Simulation summary

Crystal  Space group  Theory  Volume [Å³/atom]
rock salt aluminium phosphide  Fm-3m  PBE  16